Calculated properties

Formula	Space group	Case	Functional	Density of states within about 0.2 eV of the Fermi level [states/eV per atom]	Mean Fermi velocity [10⁵ m/s]	Energy relative to the unstrained cell [meV/atom]	Mean in-plane stress, positive in tension [GPa]
PdTe	No. 225	+0.5% (001) biaxial strain	r²SCAN	0.580	9.923	0.774	1.137